Calculated properties

r2SCAN+rVV10 gives a (011̄2) slab of CsK₈Br (space group No. 156) a surface energy per unit area of 0.14 J/m^2.

r²SCAN predicts that Nb₄MoC₅ (space group No. 166) has a shear modulus of 203 GPa and an elastic modulus of 503 GPa.